| crystal | case | functional | remark | result |
|---|---|---|---|---|
| α-quartz SiO₂ | interstitial Cu atom paired with a Ge substitutional on Si (Cuᵢ–Ge_{Si}), charge 0, spin 1/2, about C1 symmetry, nucleus: O with 1 Si at 1.60 Å and 1 Ge at 1.81 Å, 3.2 Å from the atom with the most spin | DD-PBE0 on HSE06 geometries | this charge is never the stable one | isotropic ¹⁷O HFCC -84.4 MHz; anisotropic part b of the ¹⁷O hyperfine interaction (A∥ = a_iso + 2b) -20.7 MHz; ¹⁷O quadrupole coupling constant -4.80 MHz; Voronoi atomic spin population ρ 0.121 electrons |
| Ir(111), with a quarter layer of O in fcc hollows (2×2) | N atom (bonded to 2 H and C, and to Ir of the surface; donating 2 H bonds to O) of intact adsorbed tBuNH2, coverage 0.98 per nm² | RPBE ΔSCF on r2SCAN+rVV10 geometries | its lab check passed, but had no case like this | E_B(N 1s) (E_F = 0, calibrated to one experimental line) 399.34 eV |
| hydroxylated α-Al₂O₃(0001) slab bearing 15.3 bridging OH per square nanometer of surface | band of the O-H stretch of hydrogen-bonded OH bonded to two Al (the lower in wavenumber of 2 such; one mode per cell) at the reacting site after the step O-H* + O-HfCl3* → (O)2HfCl2* + HCl (earlier: HfCl4 binds at O-H and loses Cl as HCl), 1.4 nm² per periodic cell | r2SCAN+rVV10 | not checked against measurements; the product may have lower forms | infrared intensity I_⊥ (per cell, field perpendicular to the surface plane) 96 km/mol |
| monoclinic HfO₂ | S substitutional on O paired with a C substitutional on O (SO–CO), charge -1, spin 1/2, on the O site with 4 Hf at a mean 2.20 Å and the O site with 3 Hf at a mean 2.08 Å, about C1 symmetry, nucleus: Hf with 5 O at 2.04 to 2.35 Å, 1 C at 2.17 Å and 1 S at 2.54 Å, 2.17 Å from the atom with the most spin | DD-PBE0 on HSE06 geometries | this charge is never the stable one; the isotropic part lacks core polarization | ¹⁷⁷Hf isotropic hyperfine parameter a_iso -16.3 MHz; ¹⁷⁷Hf anisotropic hyperfine parameter b (A∥ = a + 2b) 1.65 MHz |
| non-crystalline In-Zn oxide of metal composition In:Zn = 1:2 | O atom (bonded to 1 In and 2 Zn at 1.92 to 2.05 Å), sample 4, generated by quenching, no defect introduced | r²SCAN | such values missed their lab check; a learned potential made the glass | ¹⁷O quadrupole coupling C_Q (eQV_zz/h) 5.24 MHz; η (EFG) 0.36 |
| hexagonal GaN | Li substitutional on Ga paired with a B substitutional on Ga (LiGa–BGa), N↑ − N↓ equivalent to 1 μB at q = +1 and 0 μB at q = 0, higher-lying local minimum at q = 0 | DD-r2SCAN | the same atoms are lower as another defect | (+/0) charge transition level above the VBM 1.81 eV; (+/0) charge transition level below the CBM 1.88 eV |
| bare Cu(111) | C atom (bonded to 3 H and C; one of 6 alike) of intact adsorbed Mo(NtBu)2(NMe2)2, coverage 0.67 per nm² | PBEsol ΔSCF on r2SCAN+rVV10 geometries | not checked against measurements; the hole is probably overscreened in this small cell; a charge-transfer final state, so the main line may lie higher | core-level C 1s binding-energy shift (relative to C bonded to 3 H and C in gaseous Mo(NtBu)2(NMe2)2, after adding the adsorbate-free surface's work function) 0.20 eV |
| non-crystalline In-Ga oxide of metal composition In:Ga = 2:1 | Ga atom (bonded to 4 O; to 5 O without the defect; 2.59 Å from the defect) at an O vacancy (charge +2; the missing O was bonded to 1 In and 2 Ga; nearest metals Ga at 2.6 Å, In at 2.7 Å, In at 2.9 Å, Ga at 2.9 Å and Ga at 3.5 Å) | r²SCAN | not checked against measurements; a learned potential made the glass; includes a lasting rearrangement of the glass; without the cell's charged background, about 0.2 eV higher per unit of positive charge; with the core hole its sign may differ | Ga 1s BE shift (initial state only) vs. mean Ga BE of the defect-free film 0.06 eV; initial-state chemical shift of the Ga 1s XPS binding energy from the same atom's defect-free value 0.07 eV |